crystal  space group  case  functional  remark  result
high-pressure clinoenstatite (magnesium metasilicate)  #15  Sb on the Si site (Sb_Si), 25% Sb  WC  -  net spin magnetisation per cell 0.989 Bohr magnetons; maximum site-projected spin moment 0.271 Bohr magnetons
Ta3Nb4Mo  Im-3m  -  DFT (LDA)  doubtful: it includes the strain energy of another functional's geometry  formation enthalpy 0.00 eV per atom
Mn2Na3SbO6  #12  Pb on the Mn site (Pb_Mn), 1 in 6  DFT-PBEsol  -  substitution energy E_sub 1.67 eV
SnNiNb  #194  neutral Sn vacancy defect (v_Sn), 36-atom cell, from the pure elements  DFT (r2SCAN)  -  formation energy 2.46 eV
W2S3Te  #8  free-standing 2D crystal, 3 layers  r2SCAN+D3(BJ)  -  mean distance to the closest neighbouring atom 2.453 Å; vertical height h between the lowest and highest atoms 16.72 Å; average layer-to-layer distance 6.613 Å
V3GaC2  P63/mmc  Sn substituting for Ga, 1 in 8  r2SCAN+SOC  -  D(E) averaged from about 0.4 eV below to about 0.4 eV above E_F 0.546 states/eV per atom
AlZr3C2 MAX phase  #194  N on the C site (N_C), 1 in 16  DFT-PBEsol  -  D(E) averaged from about 0.4 eV below to about 0.4 eV above E_F 0.302 states/eV per atom
KHBr2  #140  -  hybrid DFT (HSE06)  -  unit-cell parameter a 7.420 Å; lattice parameter c 8.395 Å
Ag8Rh  #139  -  vdW-DF-C09  doubtful: it includes the strain energy of another functional's geometry  formation enthalpy 0.09 eV per atom
FeMoTi2  #123  -  hybrid DFT (HSE06)  -  D(E) averaged from about 0.2 eV below to about 0.2 eV above E_F 0.653 states/eV per atom; avg. Fermi velocity v_F 5.672 10⁵ m/s
CdZn2O3  Pm  N substituting for O (site 4 of 6), 4.17% N  BLYP  -  calculated largest gap near E_F 0.255 eV; calculated ε(lowest unoccupied) − ε(highest occupied) 0.255 eV
Cd5S3Se2(010) surface  #44  10.5 Å film  mTASK  -  IP 6.01 eV
ReAgKBr3Cl3  #1  -  MACE-MPA-0 (machine-learned potential)  doubtful: it relaxed to a cell whose proportions differ from the given one's by over 8%  modulus of rigidity (Hill average) 3.88 GPa; E_VRH 10.30 GPa; highest Γ-point phonon frequency of the simulation cell 302.5 cm^-1; enthalpy of mixing ΔH_mix from the P312 end members KAgReCl6 and KAgReBr6 -0.582 meV/atom; Poisson's ratio (Hill) 0.329; polycrystalline P-wave velocity 2.014 km s⁻¹
Al5NiRh6(010) surface  #65  12.6 Å film  DFT (r2SCAN)  doubtful  vacuum work function 4.86 eV
Pd4AsN7  R3  -  PET-MAD-S 1.6 (machine-learned potential)  -  modulus of rigidity (Hill average) 18.33 GPa; E_VRH 51.60 GPa; highest Γ-point phonon frequency of the simulation cell 1563 cm^-1; enthalpy of mixing ΔH_mix from the Pa-3 end members PdN2 and PdAs2 86.98 meV/atom; Poisson's ratio (Hill) 0.408; polycrystalline P-wave velocity 4.137 km s⁻¹
Sn2Mg2P3As  #5  Ge on the P site (Ge_P) (site 1 of 2), 1 in 12  BEEF-vdW  -  calculated largest gap near E_F 0.408 eV; calculated ε(lowest unoccupied) − ε(highest occupied) 0.096 eV